Calculated properties

Task: estimate the DFT (LDA) result for CdGeBi2 (space group I-42d).
Answer: lowest optical phonon frequency at Γ (imaginary shown as negative) 15.91 cm^-1

Q: What does DFT-PBEsol give for Pt5Si (space group P-1)?
A: The cell volume per atom is 14.8 Å³ per atom.

Q: What does DFT-r2SCAN give for ScNiAl (space group P-62m)?
A: The density of states within about 0.2 eV of the Fermi energy is 0.757 states/eV per atom.

Task: estimate the DFT (LDA) result for FeNiO3 (space group R-3) (remark: doubtful: it includes the strain energy of another functional's geometry).
Answer: heat of formation -1.34 eV atom⁻¹

Task: estimate the DFT-r2SCAN result for CsSn4Bi3 (space group P4/mmm).
Answer: lowest optical phonon frequency at Γ (imaginary shown as negative) 25.00 cm^-1

Q: What does DD-r2SCANH give for CsRbAg2Te2 (space group P-3m1)?
A: The calculated direct gap Eg,dir is 1.329 eV.

Task: estimate the r2SCAN+D3(BJ)-ATM result for BaCaMg (space group I4mm).
Answer: heat of formation -0.02 eV atom⁻¹

Task: estimate the PET-OMAD-S+D3(BJ) (machine-learned potential) result for ordered Ge0.5Si0.5C (space group P-6m2) (+1% axial strain in the [1-100] direction).
Answer: cell volume per atom 14.2 Å³ per atom

Q: What does EAM (force field) give for Ag3PdNi (space group P2/m)?
A: The incompressibility is 128 GPa.

Q: What does optB88-vdW give for Ba2CdO3 (space group P-3m1)?
A: The lowest optical phonon frequency at Γ (imaginary shown as negative) is 66.78 cm^-1.

Q: What does mBJ give for CsKCd2SPo2 (space group Cm) (remark: doubtful)?
A: The direction-averaged hole mass mh (harmonic mean) is 0.575 m_e.

Q: What does SevenNet-0 (machine-learned potential) give for SnGe4S2Te3 (space group Cm) (remark: doubtful: it relaxed to a cell whose proportions differ from the given one's by over 8%)?
A: The cell volume per atom is 27.3 Å³ per atom.

Task: estimate the DFT-PBEsol result for CsKS (space group P42/mmc) (at the lattice parameters of CsRbS) (remark: without LO-TO splitting).
Answer: highest optical phonon frequency at Γ 168 cm^-1

Task: estimate the PET-OMat-S (machine-learned potential) result for RbAlGeBr6 (space group P312).
Answer: lowest optical phonon frequency at Γ (imaginary shown as negative) 18.76 cm^-1

Q: What does DFT-r2SCAN give for Ta2Ti2Ir3Rh (space group Fmmm)?
A: The density of states within about 0.2 eV of the Fermi energy is 0.887 states/eV per atom.

Q: What does PBEsol+D3(BJ) give for Ag2ZnSnS4 (space group I-4)?
A: The calculated direct gap Eg,dir is 0.509 eV.